| Formula | Symmetry | System | Functional | Remark | Result |
|---|---|---|---|---|---|
| interstitial Au in amorphous Zr41Si11N48 | - | initial guess: largest voids, structure relaxed, mean across sites | DFT (r2SCAN) | a learned potential made the glass | net Bader charge on Au in the relaxed resting position -0.93 e; Bader volume of Au at rest 24.7 Å³; magnetic moment of Au at rest (not at a saddle point) 0 μB; equilibrium distance between Au and the closest atom 2.48 Å |
| cubic zirconium monocarbide (ZrC) | Fm-3m | Au diffusing by the vacancy mechanism, replacing zirconium, with a zirconium-site vacancy as its partner | DFT (r2SCAN) | - | QB(Au, TS) from Bader charge analysis 0.03 e; magnetic moment of Au at the transition state 0.01 μB; relaxation volume at the saddle point 8.1 Å³; closest Au-C contact in the saddle-point configuration 2.01 Å |